{"compound": "Ca3Pt3Al", "space_group": "Cmcm", "method": "r2SCAN", "interband ε2 at 3 eV": 7.9, "interband ε2 at 5 eV": 6.0}
{"compound": "Ca2 In1 La1 O1", "space_group": "P4/mmm", "method": "r2SCAN", "interband ε2 at 3 eV": 8.7, "interband ε2 at 5 eV": 6.4}